(Be, Ti) co-doped layered hexagonal GaN with 12.5% Be and 12.5% Ti on the cation sites, layers held flat, stress-free, one quasi-random Ga36Be6Ti6N48 cell by DFT (LDA) (remark: not checked against measurements) -> energy relative to the wurtzite phase 327.4 meV per formula unit
rutile stannic oxide, Os dopant on a Sn site (Os_{Sn}), charge +1, spin 3/2, about D2h symmetry, nucleus: Sn with 6 O at 2.05 to 2.13 Å, 3.74 Å from the atom with the most spin, mean of 4 alike by r2SCAN on HSE06 geometries (remark: the isotropic part lacks core polarization) -> isotropic ¹¹⁹Sn hyperfine coupling a -22.7 MHz, axial ¹¹⁹Sn hyperfine coupling b (A∥ = a + 2b) -1.56 MHz